Formula	System	Functional	Remark	ΔrG at 25 °C and gas partial pressures of 1 bar each [eV]	ΔrG at 400 °C and gas partial pressures of 1 bar each [eV]	ΔrG at 900 °C and gas partial pressures of 1 bar each [eV]
amorphous WO3	reaction W-O + NH3 → W-NH2 + H-O of one molecule with one W-O bond, at one 1.83 Å bond picked for a low product, with the attacked W bonded to 6 O, and the leaving O to 2 W at an angle of 112° to the bond	r²SCAN+rVV10	this method missed its lab check on reaction energies; a learned potential made the glass; other bonds change too; its cells are open ones, with large voids; the search is unsure in glasses with a metal; the attacked bond doesn't fully break	-0.16	0.45	1.20
amorphous TiSi2O6 network	reaction Si-O + H2O → Si-OH + H-O of one molecule with one Si-O bond, at one 1.64 Å bond picked for a low product, with the attacked Si bonded to 4 O, and the leaving O to 1 Si and 1 Ti at an angle of 140° to the bond	r²SCAN+rVV10	this method missed its lab check on reaction energies; a learned potential made the glass; the search is unsure in glasses with a metal	-0.61	-0.01	0.74
organosilicate glass (SiCOH) with CH2 as a quarter of its bridges (modelled as Si32C16O48H32)	reaction Si-O + CH3OH → Si-OCH3 + H-O of one molecule with one Si-O bond, at one 1.64 Å bond picked for a low transition state, with the attacked Si bonded to 3 O and 1 C, and the leaving O to 2 Si at an angle of 131° to the bond	r²SCAN+rVV10	this method missed its lab check on reaction energies; the glass is a bond-switching model	0.90	1.61	2.51
amorphous MgSiO3 network	reaction Mg-O + H2 → Mg-H + H-O of one molecule with one Mg-O bond, at one 1.91 Å bond picked for a low transition state, with the attacked Mg bonded to 5 O, and the leaving O to 1 Si and 2 Mg at angles of 88° and 170° to the bond	r²SCAN+rVV10	this method missed its lab check on reaction energies; a learned potential made the glass; other bonds change too; the search is unsure in glasses with a metal; the attacked bond doesn't fully break	1.66	2.13	2.76